1. Pnma YScO3(110) on Pnnm FeP2(001), fit 2: r²SCAN+rVV10 with HSE06 band edges barrier height for holes going from YScO3 to FeP2 -2.85 eV, barrier height for electrons going from FeP2 to YScO3 1.84 eV
2. Sn/InGaP2(001) metal-semiconductor junction: r²SCAN with HSE06 band edges (remark: this method failed a lab check: a barrier's change between two contacts on one III–V crystal; this method failed a lab check: a barrier's change between two nitrides or other such compounds on Si or Ge) n-type barrier height 0.675 eV, p-type barrier height 1.06 eV
3. As2CuGd (space group P4/nmm, #129), (102) surface: r²SCAN surface energy σ 0.90 J m-2
4. bcc Li(110) grown on hexagonal Pd2Ge(10-10), fit 3: r²SCAN+rVV10 separation work 2.32 J m-2, shortest interatomic distance across the interface 2.48 angstrom, contact potential difference (CPD) -1.43 eV
5. Fm-3m PbTe(111) on R-3c Al2O3(0001): r²SCAN+rVV10 with HSE06 band edges barrier height for holes going from PbTe to Al2O3 2.56 eV, barrier height for electrons going from Al2O3 to PbTe -5.25 eV
6. BiOCl(001)/Au(001) interface: r²SCAN+rVV10 equilibrium interface separation deq 2.95 angstrom
7. Ta(110) on ZrO2(110) (polar orthorhombic hafnia structure): r²SCAN+rVV10 with HSE06 band edges n-type barrier height 1.35 eV
8. fcc Pt(111) grown on hexagonal Ta4AlC3(0001): r²SCAN+rVV10 separation work 5.96 J m-2, shortest interatomic distance across the interface 2.52 angstrom, contact potential difference (CPD) 0.927 eV
9. Hf2N3Y2 (space group R-3m, #166): r²SCAN formation energy from the elements -1.59 eV per atom
10. Al3Mn (space group I4/mmm, #139), (112) surface, no spin: r²SCAN electron work function 4.42 eV
11. junction between InxGa1−xAs (x = 0.5625) and In0.75Al0.25As0.625Sb0.375 on InAs(001): HSE06+SOC barrier height for electrons going from In0.5625Ga0.4375As to In0.75Al0.25As0.625Sb0.375 0.414 eV, barrier height for holes going from In0.5625Ga0.4375As to In0.75Al0.25As0.625Sb0.375 -0.107 eV, computed band gap of In0.5625Ga0.4375As 0.208 eV, computed band gap of In0.75Al0.25As0.625Sb0.375 0.515 eV
12. Fm-3m TiN(100) on R-3m KLaS2(10-14): r²SCAN+rVV10 (remark: this method failed a lab check: work of separation) separation work 0.607 J m-2